Calculated properties

1. rhombohedral strontium arsenate (Sr₃(AsO₄)₂) (R3̄m): r2SCAN mean atomic volume 13.9 Å³/atom
2. orthorhombic AuAsS (Pca2₁): r2SCAN and r2SCAN+rVV10 wavenumber of the highest-lying longitudinal polar phonon 367 cm⁻¹